First-principles data

Crystal	Space group	System	Method	Remark	Result
interstitial C near the interface of amorphous SiO2 on amorphous InGaZnO4	-	1.4 Å into the amorphous InGaZnO4 from interface 2, bonded to 1 Ga + 2 O at charge +2, bonded to 2 O + 1 Zn at charge 0	HSE06	one site in one model; the glass itself may hold the carrier; includes a wider rearrangement of the stack; the defect moves or rebonds away from this site; not converged with the cell's size; this method missed its lab check	transition level above valence band of amorphous InGaZnO4 (+2/0) 2.27 eV; transition level below conduction band of amorphous InGaZnO4 (+2/0) 0.35 eV; transition level above valence band of amorphous SiO2 (+2/0) 3.43 eV; transition level below conduction band of amorphous SiO2 (+2/0) 4.04 eV
Cu	Fm-3m	ordered alloy with Ru on 1 of 16 Cu sites, neutral Cu15Ru cell of symmetry Im-3m, in tension along [110], other stresses relaxed	RPBE	-	true tensile stress (at 1% tensile strain) 1.17 GPa; true tensile stress (at 2.5% tensile strain) 2.61 GPa; true tensile stress (at 5% tensile strain) 4.06 GPa; true tensile stress (at 6.2% tensile strain) 4.40 GPa; true tensile stress (at 7.5% tensile strain) 4.45 GPa; true tensile stress (at 8.8% tensile strain) 4.28 GPa
clean AlN(10-10) surface	-	ordered monolayer of the thiol C4H10S (R-SH → RS* + H*, R = butyl, H* on a surface anion), molecules packed at 2.59 per nm², 2 to a cell	rev-vdW-DF2	this kind of calculation missed its lab check; such changes were mostly too negative	change in work function on coating (the step in the vacuum level, with no band bending) -0.84 eV
polar orthorhombic (Pca21) HfO2 with Ca on 3.12% of the cation sites and Ta on 6.25% of the cation sites	-	stress-free, one quasi-random Hf29Ta2CaO64 cell	r2SCAN+rVV10	not checked against measurements	Hill bulk modulus 223 GPa; Hill shear modulus 118 GPa
(0001)-oriented α-Al<sub>2</sub>O<sub>3</sub> with a bare surface	-	band of the symmetric N-C stretch of CH3 bonded to N (mixed with the rock of CH3 bonded to N; the higher in wavenumber of 2 such; one mode per cell) at the reacting site after the step SiMe2(NMe2)2 → SiMe2(NMe2)* + NMe2*, A<sub>cell</sub> = 1.4 nm²	r2SCAN+rVV10	other bonds also changed, which the equation doesn't show; the product may have lower forms	mean length of the stretching bonds 1.443 Å; Cartesian force constant between the bond's two atoms (along the bond) 21.2 eV/Å²; share of the named motion in the band 68 %
aqueous-phase ligand exchange equilibrium [Ru(C<sub>6</sub>H<sub>5</sub>N<sub>3</sub>)(H<sub>2</sub>O)<sub>5</sub>]³⁺ + C<sub>6</sub>H<sub>5</sub>N<sub>3</sub> ⇄ [Ru(C<sub>6</sub>H<sub>5</sub>N<sub>3</sub>)<sub>2</sub>(H<sub>2</sub>O)<sub>4</sub>]³⁺ + H<sub>2</sub>O	-	ligand, in any protonation state: benzotriazole	r2SCAN-D4/SMD//B3LYP-D4 with 12 explicit outer waters	the same calculation in ωB97M-V/SMD missed its lab check; the method's mean absolute error on like measurements is 2.9 log units; a structure keeps a stray imaginary mode	log10 of the binding constant at 25 °C 8.4
α-cristobalite SiO<sub>2</sub>(101) functionalized with 4.9 NH<sub>2</sub> groups per square nanometer	-	reaction N-H* + WF6 → N-WF5* + HF (first ligand exchange), lateral cell size 1.63 nm²	rev-vdW-DF2//r2SCAN+rVV10	not checked against measurements; the surface is metastable, as it has a lower form	adsorption energy before reaction (negative if bound) -0.71 eV; reaction energy (from the separated reactants to the separated products) 0.33 eV; reaction energy (from the separated reactants to the separated products, at the best site found) 0.18 eV; reaction energy (from the separated reactants to the adsorbed products, before desorption) -0.40 eV; desorption energy of the gaseous product 0.73 eV
La impurity replacing Hf at the 180° DW on (010) in the polar o-phase (Pca2_1) of Hf<sub>0.5</sub>Zr<sub>0.5</sub>O<sub>2</sub>	-	tetragonal pattern maintained, polar layers aligned, layer-by-layer cation ordering along c, -2% biaxial strain orthogonal to the polar axis, defect charge q = -1, located at (0, 0, 0) of the non-polar parent cell, one defect per 53 Å² of wall	r2SCAN+rVV10	not checked against measurements; uncorrected for its images' field, which can attract the wall	size of its energy difference between the two domains 0.014 eV
adsorbate-free Si(001)-(2×1)	-	reaction SiH2Br2(g) → SiH2Br* + Br* (dissociative adsorption; the two halves go to the two atoms of one dimer) at whichever two nearby dimer atoms give the lowest path (bare Si and bare Si), lateral cell area of 2.36 nm²	HSE06-D3(BJ)//r2SCAN+rVV10	r2SCAN+rVV10 missed its lab check on barriers	activation barrier (from the adsorbed state) 0.13 eV; overall barrier (largest rise from any state to a later one) 0.13 eV
hydrogen-terminated GaN(000-1) surface	-	reaction SiH2Cl2(g) + H* → SiH2Cl* + HCl(g) (exchange with a surface group; the molecule's Cl atom bonds to the surface group's H atom, and the rest of the molecule stays on the surface) at a surface N atom, 0.75 ML H coverage, 1.05 nm² surface cell	r2SCAN+rVV10	the saddle covers only part of the step	Bader charge of the reacting N atom at the transition state -1.53 e; Bader charge of the reacting H atom at the transition state 0.43 e; Bader charge of the reacting Si atom at the transition state 2.90 e; Bader charge of the reacting Cl atom at the transition state -0.77 e
interstitial H near Si<sub>3</sub>N<sub>4</sub>-covered polar faces of Al<sub>0.25</sub>Ga<sub>0.75</sub>N	-	0.1 Å into the amorphous Si3N4 from interface 2, the N face, (000-1), of Al0.25Ga0.75N against Si3N4, bonded to 1 N at charge +1, bonded to 1 Si at charge -1, Fermi level at the VBM of Al0.25Ga0.75N, against H2 molecules	r²SCAN	one site in one model; not checked against measurements	formation energy (charge +1) -2.80 eV; formation energy (charge -1) 2.38 eV
hexagonal lanthana	P-3m1, #164	F<sub>O</sub>-Sr<sub>La</sub>, charge +1, spin 1/2, on the O site with 6 La at a mean 2.73 Å, about C1 symmetry, nucleus: La with 7 O at 2.29 to 2.82 Å, 2.82 Å from the atom with the most spin	DD-PBE0 on HSE06 geometries	a lower, rearranged state exists; the isotropic part lacks core polarization	isotropic ¹³⁹La hyperfine coupling a -23.9 MHz; axial ¹³⁹La hyperfine coupling b (A∥ = a + 2b) 7.30 MHz